Simulation summary

With r2SCAN+rVV10, we obtain for initially bare Ge(100), with buckled dimers (p(2×2)), after adsorbing 0.8 HCl per nm² (1.28 nm² cell) (remark: from a provisional projection) a ⟨ICOHP⟩ of intact Ge–Ge back bonds, before modification, surface Ge sites taking up 1 added Cl of -4.59 eV and a mean ICOHP per intact Ge–Ge back bond in the modified surface, surface Ge carrying 1 added Cl of -4.97 eV.